DFT results

TASK predicts that the nitrogen vacancy with an added fluorine atom near the interface of Si3N4 deposited on the polar faces of GaN (1.5 Å into amorphous Si3N4 from interface 1 (Ga face, (0001), of GaN)) (remark: one site in one model; the defect moves or rebonds away from this site; the same calculation in HSE06 missed its lab check) has a transition level above valence band of GaN (+2/0) of 1.10 eV.
r²SCAN gives N substituting for O near the interface of Al2O3 on GaN(0001) (1.8 Å into amorphous Al2O3 from interface 2 (N face, (000-1), of GaN), site bonded to 3 Al) (remark: one site in one model; one charge is only metastable; the glass itself may hold the carrier; includes a wider rearrangement of the stack; the same calculation in HSE06 missed its lab check) a transition level above valence band of GaN (+2/+1) of -0.03 eV and a transition level above valence band of GaN (+2/0) of -0.12 eV.
r²SCAN predicts that gallium vacancy in the vicinity of the interface between a pseudomorphic Al0.25Ga0.75N layer and GaN(0001) (4.2 Å into the GaN from interface 2 (N-face (000-1) GaN against Al0.25Ga0.75N), site bonded to 4 N) (remark: one site in one model; one charge is only metastable; the defect moves or rebonds away from this site; includes a wider rearrangement of the stack; the same calculation in HSE06 missed its lab check) has a transition level above valence band of GaN (+4/+3) of -0.41 eV.
r²SCAN predicts that a vacancy on the Ga site near the interface of Al2SiO5 and GaN (0001) (4.1 Å into the GaN from interface 2 (N-face (000-1) GaN against Al2SiO5), site bonded to 4 N) (remark: one site in one model; a metastable level in HSE06; the defect moves or rebonds away from this site; not converged with the cell's size; the same calculation in HSE06 missed its lab check) has a transition level above valence band of GaN (+3/+1) of 0.32 eV and a transition level above valence band of GaN (+2/+1) of 0.21 eV.